DFT results

Pb2TiO4 in I4/mmm, tetragonal (at 12 gigapascals) was studied in PBEsol, where its V/N equals 12.9 Å^3/atom.
Within SevenNet-0 (machine-learned potential), VFe2B4 in Immm is found to have a V/N of 7.9 Å^3/atom.
Within PBEsol, Zr6SiSb2 in P-62m is found to have a V/N of 21.1 Å^3/atom.
Ni9Al2Si in P4/mmm, tetragonal was studied in TM, where its V/N equals 10.7 Å^3/atom.
Within CHGNet 0.3.0 (machine-learned potential), ordered Ta0.5Nb0.5Mo4 in P4/m, tetragonal is found to have a V/N of 16.3 Å^3/atom.
ordered Mo0.25W0.75Rh2 in P-1, triclinic was studied in PBEsol, where its V/N equals 14.0 Å^3/atom.
Mn3FeCo2Ni6 in Pmm2 (+1% biaxial strain in the (001) plane) was studied in PET-OMat-S (machine-learned potential), where its V/N equals 11.5 Å^3/atom.
Within PBEsol, Ni2Pd4Ge3 in Amm2, orthorhombic ((001)-plane biaxial strain: -1%) is found to have a V/N of 13.7 Å^3/atom.
Al4SiO8 in C2/m, monoclinic ((001)-plane biaxial strain: -1.2%) was studied in HSE06, where its V/N equals 9.3 Å^3/atom.
Within r2SCAN+rVV10, W2Pt2Se5Te3 in P3m1 is found to have a V/N of 23.5 Å^3/atom.
Mo4Se3 in R-3m, rhombohedral was studied in PBEsol, where its V/N equals 16.9 Å^3/atom.
Within PBEsol, Zn6SSeTe4 in Cm, monoclinic is found to have a V/N of 26.1 Å^3/atom.